Relaxed structures from a DFT study of Zn on Hf's site near the interface of amorphous HfO2 on amorphous InGaZn4O7

They can include metastable forms and reference structures, such as a clean host or a free molecule. Learned potentials proposed many of the starting structures, and made any amorphous part.

A periodic cell (Ga11Hf39In11O157Zn45), relaxed in r2SCAN:
263
Lattice="11 0 0 0 11 0 0 0 26.5684" pbc="T T T"
O 4.38 8.63 0.226
O 10.988 7.121 0.525
O 2.983 6.488 0.653
O 9.74 9.494 0.819
In 1.447 2.49 0.864
O 6.786 8.972 0.919
Zn 0.212 10.747 1.042
Zn 7.353 7.107 1.095
O 6.194 5.545 1.304
Zn 5.915 1.804 1.422
O 1.309 4.468 1.481
Zn 2.848 8.343 1.489
In 8.016 10.515 1.548
O 5.171 10.992 1.543
O 1.846 9.926 1.655
O 10.861 1.546 2.028
Zn 4.441 6.015 1.959
Zn 10.194 7.919 2.146
Zn 3.333 0.046 2.195
O 7.814 1.438 2.283
O 2.628 1.848 2.49
Zn 5.553 9.132 2.506
O 5.417 3.236 2.595
O 8.915 4.119 2.672
Zn 6.938 4.37 2.684
Ga 9.309 2.353 2.769
O 8.451 7.251 2.763
O 4.271 7.786 2.906
Zn 1.485 5.171 3.222
O 3.464 5.41 3.611
O 0.128 6.51 3.644
O 7.071 9.962 3.569
Zn 0.992 1.825 3.725
In 3.741 3.208 3.734
O 10.26 9.175 3.9
O 4.016 10.571 4.042
In 9.067 5.705 4.109
Zn 5.815 0.238 4.378
O 1.723 3.517 4.446
Zn 8.22 8.664 4.402
O 9.96 1.875 4.514
O 7.111 4.88 4.617
Ga 3.641 7.037 4.604
O 2.204 8.342 4.59
Zn 10.136 10.936 4.716
Ga 0.411 7.963 4.756
O 5.038 2.057 5.036
O 1.276 0.291 5.105
Ga 2.744 10.024 5.177
Zn 6.372 3.365 5.459
O 8.294 7.2 5.655
O 5.057 7.369 5.735
Zn 1.061 4.681 5.916
O 10.064 4.961 5.86
Zn 9.57 3.068 6.1
Zn 6.549 6.141 6.083
O 8.917 10.418 6.131
O 2.385 6.085 6.27
O 6.025 10.85 6.388
O 0.1 7.945 6.569
Ga 1.191 1.348 6.651
O 7.776 2.428 6.741
Zn 5.383 8.992 6.721
Zn 4.68 1.3 6.768
O 0.461 2.99 6.931
O 5.367 4.5 6.873
O 3.298 9.492 6.899
Ga 7.699 0.512 6.955
In 9.487 6.578 7.313
O 2.861 1.137 7.416
Zn 10.207 9.567 7.374
Zn 3.726 5.297 7.466
Zn 2.001 7.663 7.541
O 0.14 0.282 7.732
O 7.653 5.521 7.948
O 6.368 8.353 8.327
In 6.603 3.645 8.403
O 5.239 2.02 8.506
Ga 2.656 10.458 8.475
Zn 0.652 3.904 8.715
O 10.696 5.59 8.742
O 7.702 0.286 8.773
O 3.512 6.897 8.825
O 9.411 8.397 8.764
O 2.616 4.153 8.875
O 1.478 9.066 8.866
Zn 3.317 2.36 9.205
Zn 4.642 8.364 9.401
Ga 0.242 0.933 9.461
Zn 5.737 0.551 9.633
In 6.748 6.468 9.559
O 4.198 10.248 9.602
O 2.045 0.765 9.849
O 10.685 2.612 9.801
In 7.717 9.362 9.803
O 5.36 4.911 10.015
In 10.949 8.95 10.326
O 7.365 3.131 10.41
In 3.304 5.519 10.434
O 10.113 10.892 10.417
Zn 8.234 1.355 10.477
Ga 10.264 5.934 10.472
O 6.081 8.009 10.817
O 8.41 6.15 10.875
O 4.053 2.114 11.042
O 0.509 7.122 11.121
O 6.869 10.988 11.12
Zn 5.558 3.362 11.339
O 8.92 8.899 11.52
In 3.329 10.967 11.53
Zn 8.381 4.302 11.642
O 10.383 4.565 11.724
Zn 10.725 2.644 11.753
O 2.269 4.607 12.042
O 1.57 9.795 11.96
O 3.713 6.919 12.06
Zn 2.066 7.955 12.204
O 9.064 1.603 12.327
Zn 9.43 10.642 12.284
Zn 2.68 2.661 12.382
Zn 8.25 7.421 12.549
Ga 5.191 7.953 12.479
O 4.699 9.71 12.628
O 0.964 1.811 12.939
Zn 0.585 5.447 13.048
Zn 6.371 10.793 12.986
O 5.092 4.017 13.139
O 3.683 0.912 13.429
O 6.486 7.068 13.453
O 8.126 4.15 13.563
Zn 3.404 5.065 13.627
Zn 1.074 10.808 13.708
O 6.564 1.656 13.774
O 1.416 7.101 13.806
Ga 8.296 2.316 13.912
O 9.479 6.715 13.874
O 10.173 9.954 13.934
Zn 6.402 5.107 13.973
Zn 10.759 8.086 14.324
O 2.832 3.169 14.382
O 7.09 9.595 14.353
Hf 4.756 2.257 14.59
O 10.926 4.37 14.617
Zn 4.087 10.277 14.654
Hf 0.927 2.615 14.944
O 4.511 8.288 14.947
O 2.214 9.665 14.931
O 9.593 1.883 15.175
Hf 9.221 5.27 15.283
O 3.138 5.725 15.435
Hf 8.731 10.199 15.426
O 0.977 0.749 15.539
Hf 2.583 7.678 15.502
O 7.13 5.905 15.618
Hf 6.427 7.842 15.6
O 4.821 0.748 15.949
O 5.043 3.741 15.99
O 0.613 7.952 16.147
O 8.421 8.314 16.127
O 8.132 3.819 16.252
O 7.678 0.637 16.379
O 1.74 3.191 16.75
O 10.199 9.972 16.747
Hf 1.278 10.226 16.871
Hf 3.304 4.45 17.032
O 9.734 6 17.064
O 5.339 6.725 17.141
Hf 8.834 2.157 17.196
O 6.25 9.389 17.21
O 2.803 8.679 17.32
Hf 6.546 4.697 17.383
Hf 10.133 7.933 17.531
Hf 5.997 0.467 17.632
O 1.937 0.653 18.032
O 10.291 3.535 18.01
O 5.106 9.637 18.142
O 7.121 2.688 18.205
O 2.813 6.064 18.19
O 10.192 1.048 18.304
O 4.817 4.244 18.44
Hf 4.144 7.637 18.437
Hf 0.915 2.246 18.513
O 7.655 5.696 18.724
O 0.345 9.3 18.716
O 8.726 8.607 18.858
O 7.592 0.275 18.968
Hf 9.569 5.09 19.148
O 5.043 1.431 19.184
O 2.303 3.729 19.177
O 0.184 6.661 19.165
Hf 9.426 10.537 19.526
O 5.657 7.481 19.856
Hf 4.194 3.175 20.105
Hf 1.784 5.566 20.052
Hf 7.247 1.916 20.335
O 8.701 3.518 20.272
O 2.903 7.532 20.332
Hf 7.689 7.725 20.322
Hf 1.228 8.873 20.421
O 2.513 10.345 20.408
O 0.67 1.989 20.526
Zn 4.377 0.081 20.607
O 10.95 4.633 20.736
O 9.027 1.024 20.883
O 8.966 6.361 20.924
O 10.985 10.384 21.043
O 5.944 3.417 21.064
O 3.542 4.955 21.119
O 8.543 9.424 21.187
O 3.347 1.753 21.251
O 6.213 0.519 21.399
Hf 10.034 2.68 21.562
Hf 4.741 7.504 21.693
Hf 1.703 0.697 21.787
O 4.636 9.478 21.902
O 10.982 8.016 22.047
O 1.426 6.014 22.227
O 6.731 8.112 22.194
Hf 10.239 5.883 22.438
O 7.882 2.535 22.636
O 5.79 5.932 22.611
Hf 9.84 9.894 22.762
Hf 6.363 10.166 22.799
O 10.918 1.16 22.937
Hf 6.575 4.09 22.931
O 1.809 9.7 22.907
O 1.797 3.406 23.075
Hf 3.057 4.804 23.115
O 10.31 3.931 23.175
O 3.526 7.212 23.296
O 8.287 5.5 23.434
Hf 1.503 7.73 23.484
O 8.221 10.863 23.516
O 4.669 3.534 23.638
O 2.381 1.051 23.767
O 8.837 8.282 23.788
Hf 7.12 7.106 24.076
O 5.686 0.585 24.227
Hf 0.59 2.49 24.462
O 10.953 6.691 24.461
Hf 7.793 1.508 24.634
O 5.87 8.822 24.56
O 10.879 9.592 24.611
Hf 4.049 1.945 24.856
O 7.213 3.572 24.937
Zn 9.165 4.144 24.876
O 2.479 5.725 24.873
Hf 1.87 10.457 24.921
O 9.571 2.072 25.075
O 5.602 6.108 25.237
O 2.224 8.464 25.26
Hf 3.951 7.223 25.462
Hf 9.865 8.1 25.608
O 2.413 2.905 25.65
O 10.993 4.098 25.741
O 3.654 0.057 25.773
O 8.195 7.019 25.9
O 0.836 0.84 26.039
Hf 5.522 10.187 26.11
Zn 5.935 4.412 26.229
O 7.279 0.377 26.285
O 5.15 2.61 26.367
Hf 1.122 5.627 26.405

A periodic cell (Ga11Hf39In11O157Zn45), relaxed in r2SCAN:
263
Lattice="11 0 0 0 11 0 0 0 26.5684" pbc="T T T"
O 4.381 8.603 0.221
O 10.97 7.121 0.534
O 2.966 6.478 0.675
O 9.727 9.494 0.842
In 1.428 2.505 0.858
O 6.761 8.972 0.955
Zn 0.18 10.762 1.048
Zn 7.352 7.115 1.097
O 6.184 5.556 1.309
Zn 5.903 1.809 1.443
O 1.272 4.472 1.484
Zn 2.848 8.342 1.495
O 5.171 10.996 1.55
O 1.857 9.944 1.557
In 8.003 10.512 1.564
O 10.842 1.555 2.029
Zn 4.432 6.016 1.982
Zn 3.322 0.058 2.176
Zn 10.171 7.92 2.158
O 7.799 1.448 2.268
O 2.612 1.857 2.482
Zn 5.542 9.134 2.548
O 5.391 3.256 2.588
O 8.893 4.125 2.686
Zn 6.919 4.382 2.703
Ga 9.29 2.36 2.777
O 8.431 7.256 2.775
O 4.252 7.788 2.92
Zn 1.467 5.176 3.224
O 3.447 5.411 3.622
O 0.111 6.513 3.649
O 7.062 9.974 3.586
Zn 0.976 1.834 3.723
In 3.723 3.211 3.745
O 10.252 9.179 3.906
O 3.995 10.575 4.026
In 9.044 5.716 4.126
Zn 5.793 0.24 4.39
O 1.705 3.523 4.448
O 9.944 1.877 4.517
Zn 8.214 8.694 4.45
O 7.086 4.887 4.631
Ga 3.617 7.033 4.631
O 2.187 8.35 4.585
Zn 10.133 10.94 4.729
Ga 0.396 7.962 4.766
O 5.026 2.062 5.035
O 1.266 0.299 5.1
Ga 2.734 10.028 5.176
Zn 6.361 3.367 5.483
O 8.274 7.203 5.67
O 5.043 7.376 5.747
Zn 1.044 4.692 5.924
O 10.045 4.967 5.869
Zn 9.557 3.072 6.109
Zn 6.528 6.146 6.111
O 8.896 10.398 6.121
O 2.381 6.094 6.27
O 6.008 10.848 6.392
Ga 1.179 1.356 6.65
O 0.086 7.939 6.575
O 7.765 2.426 6.738
Zn 4.67 1.304 6.772
Zn 5.36 8.989 6.76
O 0.453 3 6.931
O 5.343 4.501 6.883
O 3.288 9.497 6.894
Ga 7.688 0.508 6.95
In 9.462 6.583 7.335
O 2.848 1.138 7.409
Zn 10.202 9.568 7.384
Zn 3.709 5.306 7.492
Zn 1.987 7.67 7.552
O 0.1 0.305 7.716
O 7.617 5.539 7.974
In 6.575 3.659 8.426
O 6.343 8.353 8.365
O 5.228 2.021 8.505
Ga 2.654 10.464 8.475
Zn 0.634 3.891 8.727
O 10.677 5.576 8.745
O 7.699 0.28 8.764
O 9.4 8.392 8.762
O 1.448 9.092 8.842
O 2.598 4.153 8.886
O 3.485 6.906 8.851
Zn 3.312 2.365 9.212
Ga 0.227 0.93 9.454
Zn 4.626 8.363 9.468
Zn 5.731 0.552 9.636
In 6.727 6.466 9.618
O 4.186 10.256 9.601
O 2.032 0.779 9.841
O 10.661 2.604 9.814
In 7.704 9.351 9.811
O 5.334 4.899 10.027
In 10.948 8.942 10.333
Zn 8.247 1.366 10.443
O 7.357 3.133 10.416
O 10.098 10.877 10.397
In 3.276 5.518 10.455
Ga 10.267 5.919 10.48
O 8.415 6.126 10.893
O 6.038 7.995 10.874
O 4.072 2.101 11.04
O 0.527 7.107 11.101
O 6.886 10.988 11.105
Zn 5.563 3.368 11.375
O 8.922 8.865 11.514
In 3.307 10.985 11.537
Zn 8.394 4.277 11.662
O 10.393 4.552 11.734
Zn 10.747 2.632 11.775
O 1.565 9.784 11.932
O 2.264 4.598 12.072
O 3.698 6.887 12.107
Zn 2.056 7.95 12.216
Zn 9.393 10.633 12.25
O 9.06 1.606 12.306
Zn 2.734 2.675 12.388
Zn 8.283 7.388 12.574
Ga 5.154 7.945 12.59
O 4.678 9.728 12.592
O 1.009 1.815 12.945
Zn 6.333 10.792 12.948
Zn 0.53 5.458 13.086
O 5.117 4.025 13.169
O 6.529 7.029 13.448
O 3.696 0.931 13.459
O 8.149 4.106 13.584
Zn 3.453 5.13 13.616
Zn 1.032 10.843 13.686
O 6.512 1.629 13.775
O 1.381 7.107 13.816
Ga 8.247 2.274 13.889
O 9.543 6.641 13.885
O 10.181 9.964 13.877
Zn 6.446 5.085 14.008
Zn 10.726 8.115 14.332
O 7.098 9.602 14.29
O 2.929 3.201 14.382
O 10.903 4.252 14.631
Zn 4.061 10.261 14.629
Hf 4.78 2.231 14.689
O 4.486 8.2 14.747
O 2.175 9.701 14.895
Hf 1.107 2.674 14.959
O 9.303 1.525 15.195
Hf 8.693 10.344 15.345
Hf 9.251 5.229 15.353
O 3.104 5.745 15.446
Hf 2.567 7.7 15.482
O 0.954 0.828 15.553
O 7.234 5.886 15.637
Hf 6.453 7.842 15.569
O 4.729 0.688 16.027
O 5.09 3.759 16.049
O 8.434 8.341 16.06
O 0.613 7.994 16.167
O 8.181 3.732 16.268
O 7.467 0.495 16.488
O 10.17 10.028 16.631
O 1.814 3.29 16.779
Hf 1.259 10.266 16.843
O 5.807 9.135 17.037
Hf 3.379 4.596 17.122
O 9.815 6.023 17.113
O 5.378 6.616 17.064
O 2.864 8.781 17.245
Hf 8.691 2.017 17.277
Hf 6.598 4.73 17.414
Hf 10.017 8.037 17.427
Hf 5.825 0.111 17.698
O 1.947 0.68 18.02
O 10.257 3.513 18.083
O 10.207 1.049 18.278
O 2.951 6.214 18.273
Hf 4.434 7.938 18.27
O 7.242 2.914 18.394
Hf 0.937 2.29 18.484
O 4.888 4.294 18.508
O 0.225 9.389 18.65
O 7.709 5.804 18.759
O 8.63 8.667 18.803
O 7.612 0.402 18.915
O 5.101 1.56 19.098
O 4.865 9.883 19.063
O 2.36 3.784 19.172
Hf 9.582 5.084 19.201
O 0.325 6.847 19.345
Hf 9.421 10.556 19.53
O 5.663 7.405 19.855
Hf 4.217 3.198 20.096
Hf 1.892 5.65 20.061
Hf 7.687 7.702 20.297
Hf 1.103 8.738 20.321
Zn 4.266 0.018 20.416
Hf 7.249 1.961 20.374
O 8.705 3.616 20.426
O 2.41 10.298 20.409
O 0.743 1.973 20.499
O 2.836 7.565 20.522
O 0.004 4.651 20.718
O 9.055 1.081 20.862
O 9.005 6.397 20.957
O 10.988 10.353 21.041
O 5.927 3.433 21.108
O 8.607 9.402 21.146
O 3.423 1.612 21.195
O 3.583 4.958 21.176
O 6.161 0.497 21.32
Hf 10.139 2.699 21.521
Hf 4.707 7.516 21.671
Hf 1.695 0.62 21.804
O 4.538 9.464 22.007
O 0.016 8.003 22.053
O 6.728 8.182 22.156
O 1.426 5.962 22.295
Hf 10.262 5.896 22.462
O 5.877 5.974 22.59
O 7.785 2.478 22.675
Hf 9.837 9.864 22.763
Hf 6.257 10.195 22.771
O 10.916 1.153 22.916
O 1.79 3.322 22.992
Hf 6.561 4.098 22.961
O 1.784 9.728 22.986
Hf 3.019 4.771 23.137
O 10.338 3.914 23.17
O 3.566 7.145 23.331
O 8.313 5.456 23.493
Hf 1.561 7.731 23.457
O 8.187 10.812 23.487
O 4.658 3.54 23.657
O 8.895 8.211 23.733
O 2.381 1.035 23.793
Hf 7.124 7.14 24.042
O 5.672 0.609 24.226
Hf 0.596 2.463 24.454
O 0.003 6.704 24.474
Hf 7.778 1.46 24.607
O 5.905 8.823 24.57
O 10.837 9.635 24.658
Hf 4.048 1.932 24.867
Zn 9.158 4.101 24.856
O 2.502 5.666 24.912
O 9.564 2.074 25.046
O 7.208 3.536 24.973
Hf 1.866 10.439 24.974
O 5.625 6.088 25.219
O 2.226 8.432 25.261
Hf 3.954 7.172 25.481
O 2.411 2.906 25.636
Hf 9.88 8.098 25.607
O 10.995 4.085 25.726
O 3.663 0.056 25.794
O 8.174 7.082 25.893
O 0.816 0.865 26.042
Hf 5.526 10.161 26.127
Zn 5.944 4.418 26.246
O 7.283 0.341 26.272
O 5.154 2.622 26.384
Hf 1.107 5.63 26.405

A periodic cell (Ga11Hf39In11O157Zn45, charge +3, net moment 1 μB), relaxed in r2SCAN:
263
Lattice="11 0 0 0 11 0 0 0 26.5684" pbc="T T T"
O 4.37 8.614 0.183
O 10.937 7.116 0.526
O 2.922 6.492 0.693
In 1.439 2.475 0.827
O 9.7 9.49 0.825
O 6.689 8.926 0.986
Zn 0.171 10.752 1.013
Zn 7.341 7.082 1.131
O 6.177 5.526 1.339
Zn 5.977 1.764 1.399
O 1.261 4.439 1.463
Zn 2.846 8.343 1.517
O 1.857 9.946 1.547
O 5.186 10.963 1.51
In 7.988 10.472 1.594
O 10.854 1.537 1.994
Zn 4.42 6.014 1.986
Zn 3.329 0.053 2.142
Zn 10.165 7.912 2.165
O 7.811 1.425 2.267
O 2.632 1.839 2.451
O 5.393 3.202 2.52
Zn 5.482 9.161 2.642
O 8.886 4.106 2.67
Zn 6.917 4.326 2.715
Ga 9.309 2.344 2.763
O 8.418 7.252 2.763
O 4.237 7.762 2.91
Zn 1.459 5.145 3.21
O 3.454 5.375 3.601
O 0.109 6.495 3.622
O 7.063 9.962 3.582
Zn 0.989 1.815 3.701
In 3.735 3.194 3.725
O 10.258 9.158 3.892
O 4.052 10.506 3.968
In 9.044 5.704 4.115
Zn 5.82 0.264 4.402
O 1.715 3.499 4.425
O 9.97 1.855 4.494
Zn 8.234 8.727 4.524
O 7.083 4.856 4.614
O 2.195 8.329 4.556
Ga 3.599 6.982 4.655
Ga 0.407 7.937 4.749
Zn 10.172 10.922 4.716
O 5.035 2.055 5.015
O 1.305 0.284 5.077
Ga 2.764 10.002 5.14
Zn 6.388 3.34 5.508
O 8.274 7.171 5.66
O 5.062 7.359 5.713
O 10.061 4.949 5.848
Zn 1.061 4.666 5.909
Zn 9.581 3.053 6.097
Zn 6.532 6.122 6.104
O 8.903 10.349 6.082
O 2.414 6.077 6.23
O 6.025 10.843 6.38
Ga 1.197 1.339 6.635
O 0.099 7.905 6.557
O 7.79 2.398 6.722
Zn 5.378 8.973 6.727
Zn 4.688 1.301 6.771
Ga 7.718 0.483 6.929
O 0.473 2.986 6.926
O 5.363 4.488 6.877
O 3.313 9.479 6.86
In 9.48 6.548 7.326
O 2.866 1.121 7.391
Zn 10.236 9.547 7.362
Zn 3.719 5.28 7.49
Zn 2.002 7.653 7.532
O 0.086 0.309 7.696
O 7.635 5.508 7.963
O 6.367 8.325 8.325
In 6.59 3.642 8.435
Ga 2.68 10.445 8.447
O 5.242 2.01 8.51
O 7.727 0.261 8.745
Zn 0.643 3.859 8.73
O 9.412 8.372 8.733
O 10.668 5.532 8.753
O 3.482 6.882 8.839
O 1.453 9.085 8.806
O 2.609 4.139 8.875
Zn 3.317 2.348 9.203
Ga 0.247 0.905 9.447
Zn 4.644 8.338 9.4
Zn 5.787 0.512 9.585
In 6.752 6.436 9.604
O 4.225 10.24 9.557
O 2.057 0.754 9.818
In 7.719 9.327 9.776
O 10.728 2.578 9.881
O 5.344 4.884 10.022
In 10.938 8.906 10.286
Zn 8.278 1.367 10.434
O 7.372 3.12 10.434
In 3.283 5.482 10.446
O 10.12 10.853 10.398
Ga 10.272 5.87 10.491
O 6.06 7.986 10.825
O 8.419 6.089 10.911
O 4.038 2.121 11.051
O 0.532 7.083 11.08
O 6.929 10.983 11.099
Zn 5.563 3.352 11.365
In 3.37 0.001 11.485
O 8.923 8.828 11.491
Zn 8.407 4.247 11.698
Zn 10.793 2.603 11.842
O 10.408 4.53 11.782
O 1.624 9.781 11.879
O 2.268 4.583 12.103
O 3.712 6.869 12.103
Zn 2.073 7.931 12.126
Zn 9.317 10.605 12.211
O 9.087 1.602 12.326
Zn 2.746 2.658 12.467
Ga 5.167 7.965 12.496
O 4.691 9.739 12.549
Zn 8.265 7.363 12.559
Zn 6.322 10.818 12.937
Zn 0.567 5.488 13.08
O 0.988 1.774 13.15
O 5.133 4.021 13.168
O 6.474 7.046 13.447
O 3.759 0.973 13.456
Zn 1.014 10.788 13.5
O 8.176 4.111 13.646
Zn 3.492 5.163 13.596
O 6.551 1.629 13.816
O 1.357 7.212 13.777
Ga 8.285 2.271 13.901
O 9.518 6.671 13.912
O 10.177 10.015 13.854
Zn 6.447 5.088 14.034
Zn 10.688 8.154 14.314
O 7.114 9.606 14.263
O 2.943 3.226 14.444
Zn 4.02 10.359 14.645
Hf 4.824 2.295 14.71
O 10.966 4.322 14.682
O 4.435 8.367 14.783
O 2.044 9.96 14.964
Hf 1.129 2.76 15.069
O 9.358 1.575 15.244
Hf 8.69 10.368 15.326
Hf 9.257 5.251 15.366
O 3.121 5.881 15.394
Hf 2.544 7.804 15.401
Hf 6.448 7.892 15.513
O 7.255 5.941 15.638
O 5.147 3.867 16.022
O 4.721 0.769 16.069
O 8.411 8.399 16.088
O 0.603 8.06 16.161
O 0.962 1.233 16.351
O 8.203 3.787 16.384
O 7.476 0.524 16.464
O 10.177 10.078 16.603
O 1.87 3.556 16.835
Hf 1.22 10.248 16.917
O 5.326 6.629 17.026
O 5.845 9.159 17.017
Hf 3.437 4.812 17.115
O 9.81 6.062 17.136
O 2.851 8.829 17.207
Hf 8.697 2.002 17.294
Hf 6.58 4.808 17.4
Hf 9.989 8.073 17.415
Hf 5.835 0.128 17.683
O 10.283 3.537 18.104
Hf 4.465 8.058 18.215
O 2.107 0.588 18.256
O 10.178 1.061 18.353
Hf 0.935 2.351 18.364
O 7.135 2.905 18.39
O 2.945 6.312 18.364
O 4.88 4.363 18.519
O 0.236 9.393 18.629
O 7.693 5.868 18.787
O 7.611 0.445 18.898
O 8.682 8.678 18.888
O 4.816 9.975 19.027
O 5.3 1.73 19.076
Hf 9.579 5.127 19.208
O 2.317 3.795 19.262
O 0.283 6.864 19.387
Hf 9.38 10.601 19.564
O 5.602 7.436 19.842
Hf 4.186 3.271 20.096
Hf 1.854 5.653 20.106
Hf 7.64 7.661 20.284
Hf 1.033 8.697 20.334
O 2.379 10.322 20.316
O 0.723 1.972 20.425
Hf 7.207 1.994 20.392
O 8.679 3.599 20.377
Zn 4.283 10.851 20.619
O 10.968 4.664 20.722
O 2.716 7.581 20.699
O 9 1.091 20.913
O 8.953 6.372 21
O 10.925 10.328 21.024
O 3.438 1.601 21.078
O 5.91 3.478 21.116
O 3.597 5.037 21.198
O 8.383 9.492 21.236
O 6.081 0.474 21.307
Hf 10.149 2.698 21.468
Hf 1.684 0.672 21.732
Hf 4.667 7.414 21.674
O 10.949 7.982 22.042
O 4.596 9.409 22.013
O 6.697 8.036 22.154
O 1.38 5.919 22.335
Hf 10.227 5.874 22.499
O 7.677 2.419 22.7
O 5.798 5.92 22.66
Hf 6.443 10.066 22.684
Hf 9.832 9.819 22.762
O 10.938 1.169 22.881
O 1.744 9.717 22.897
O 1.804 3.292 22.971
Hf 6.515 4.069 22.975
O 10.305 3.883 23.141
Hf 3 4.759 23.161
O 3.541 7.12 23.368
Hf 1.545 7.73 23.409
O 8.272 5.388 23.57
O 8.234 10.789 23.562
O 2.436 0.992 23.707
O 4.639 3.507 23.65
O 8.871 8.157 23.721
Hf 7.091 7.095 24.072
O 5.698 0.554 24.199
Hf 0.591 2.464 24.421
O 10.993 6.7 24.469
O 5.995 8.847 24.525
Hf 7.727 1.417 24.619
O 10.83 9.611 24.628
Hf 4.037 1.868 24.776
Zn 9.142 4.049 24.849
Hf 1.851 10.429 24.901
O 9.528 2.09 25.032
O 7.173 3.499 25.038
O 2.496 5.599 24.954
O 2.209 8.433 25.219
O 5.596 6.097 25.276
Hf 3.89 7.133 25.5
O 2.441 2.84 25.606
Hf 9.865 8.089 25.604
O 10.995 4.065 25.692
O 3.649 0.038 25.76
O 8.133 7.115 25.93
O 0.801 0.844 25.975
Hf 5.512 10.165 26.045
O 7.26 0.314 26.306
O 5.229 2.591 26.325
Zn 5.921 4.427 26.283
Hf 1.072 5.617 26.417
